HSE06 ΔSCF on r2SCAN+rVV10 geometries gives a surface Hf atom (bonded to 5 F and O, and to Cl of the adsorbate; 1.7 Å below the adsorbate-free surface's top heavy atom) beside reacted SiCl4 (split into Cl3Si (on O) and Cl (on Hf)) on a-HfO2 (6.7 F/nm²) (coverage 0.84 per nm²) (remark: its lab check passed, but had no case like this; one small patch, and a learned potential made the glass; the surface is metastable, as it has a lower form; other products may be lower; less sure for a transition metal in a compound) a Hf 4f7/2 core-level shift with respect to the substrate line of 1.21 eV.